DFT results

fcc platinum by LDA -> density of states N(E) averaged over approximately EF ± 0.2 eV 1.845 states/eV per atom, mean carrier speed at the Fermi energy 4.204 10⁵ m/s
orthorhombic Hf-Mo compound HfMo5 (space group Cmmm, no. 65) by r2SCAN+rVV10 -> density of states N(E) averaged over approximately EF ± 0.2 eV 0.446 states/eV per atom
HfZrTaSe6 (space group P3m1), -0.5% biaxial strain in the (0001) plane by OFR2 -> density of states N(E) averaged over approximately EF ± 0.2 eV 0.315 states/eV per atom
monoclinic Pt2NbS4Se2 (space group C2/m, no. 12), at 4.5 GPa by GFN1-xTB (tight binding) -> density of states N(E) averaged over approximately EF ± 0.2 eV 0.739 states/eV per atom
orthorhombic silver germanide (Ag5Ge) (space group Amm2, no. 38), in the unit cell of Ag5Si by r²SCAN -> density of states N(E) averaged over approximately EF ± 0.2 eV 0.292 states/eV per atom
tetragonal ordered Hf0.5Ti1.5N (space group P4mm, no. 99) by optB86b-vdW -> density of states N(E) averaged over approximately EF ± 0.2 eV 0.528 states/eV per atom
orthorhombic Hf-Zr-Rh compound HfZr2Rh3 (space group Immm, no. 71), -0.5% (001) biaxial strain by r²SCAN -> density of states N(E) averaged over approximately EF ± 0.2 eV 0.403 states/eV per atom, total energy per atom referenced to zero strain 0.874 meV atom⁻¹, ⟨σ∥⟩ (tension positive) -1.487 GPa
tetragonal gold tantalum telluride (Au3TaTe4) (space group P-42m, no. 111), +2% (001) biaxial strain by r2SCAN-L -> density of states N(E) averaged over approximately EF ± 0.2 eV 0.087 states/eV per atom
cubic vanadium iridium nitride (V3IrN) (space group Pm-3m, no. 221), in the unit cell of Fe3IrN by HSE06 -> density of states N(E) averaged over approximately EF ± 0.2 eV 0.421 states/eV per atom
cubic Mo-Au compound Mo3Au (space group Pm-3n, no. 223) by LDA (VWN) -> density of states N(E) averaged over approximately EF ± 0.2 eV 0.769 states/eV per atom
VReSe3Te (space group Pm) by rev-vdW-DF2 -> density of states N(E) averaged over approximately EF ± 0.2 eV 0.432 states/eV per atom
orthorhombic zirconium titanium aluminum arsenide (ZrTi5AlAs2) (space group Amm2, no. 38) by PBEsol -> density of states N(E) averaged over approximately EF ± 0.2 eV 0.447 states/eV per atom
CrSn2 (space group P6222), +1.5% biaxial strain in the (0001) plane, other dimensions held by v2-sregTM -> density of states N(E) averaged over approximately EF ± 0.2 eV 0.648 states/eV per atom, spin polarisation near the Fermi level 2.38 %, max. atomic spin moment ms 3.012 Bohr magnetons
tetragonal La-Pd-In compound La4Pd5In (space group P4/mmm, no. 123) by BLYP -> density of states N(E) averaged over approximately EF ± 0.2 eV 0.798 states/eV per atom
tetragonal Y-Sc-Pt compound YSc4Pt5 (space group P4/mmm, no. 123) by LAK (remark: doubtful) -> density of states N(E) averaged over approximately EF ± 0.2 eV 0.421 states/eV per atom
Ba2IrO6 (space group Fm-3m), +4.5% biaxial strain in the (110) plane, other dimensions held by r2SCAN+SOC -> density of states N(E) averaged over approximately EF ± 0.2 eV 0.689 states/eV per atom, total energy per atom referenced to zero strain 24.22 meV atom⁻¹, ⟨σ∥⟩ (tension positive) 5.017 GPa
monoclinic gold silver chloride (AuAgCl5) (space group C2/m, no. 12) by vdW-DF-cx (remark: doubtful: it relaxed to a cell whose proportions differ from the given one's by over 8%) -> density of states N(E) averaged over approximately EF ± 0.2 eV 0.393 states/eV per atom
tetragonal Ba-Cu-Sn-Bi compound Ba2Cu4Sn3Bi (space group P-4m2, no. 115) by r²SCAN -> density of states N(E) averaged over approximately EF ± 0.2 eV 0.448 states/eV per atom
orthorhombic Zn-Ni compound ZnNi5 (space group Cmmm, no. 65), +1.5% axial strain in the [100] direction by r²SCAN -> density of states N(E) averaged over approximately EF ± 0.2 eV 0.954 states/eV per atom, spin polarisation near the Fermi level -60.91 %, max. atomic spin moment ms 0.561 Bohr magnetons
δ-niobium nitride by LAK (remark: doubtful) -> density of states N(E) averaged over approximately EF ± 0.2 eV 0.452 states/eV per atom
tetragonal Rh-Au compound RhAu8 (space group I4/mmm, no. 139) by r²SCAN -> density of states N(E) averaged over approximately EF ± 0.2 eV 0.474 states/eV per atom
monoclinic Hf5Se3S (space group Cm, no. 8) by PBEsol -> density of states N(E) averaged over approximately EF ± 0.2 eV 0.457 states/eV per atom
tetragonal ordered MnGe0.5Sn0.5 (space group P4/mmm, no. 123) by PBEsol+SOC (remark: not the ground state) -> density of states N(E) averaged over approximately EF ± 0.2 eV 0.959 states/eV per atom, max. atomic spin moment ms 1.751 Bohr magnetons, maximum on-site orbital magnetic moment (absolute value) 0.025 Bohr magnetons
hexagonal Ba-Rh-Sn compound BaRh3Sn2 (space group P6/mmm, no. 191) by rev-vdW-DF2 -> density of states N(E) averaged over approximately EF ± 0.2 eV 0.389 states/eV per atom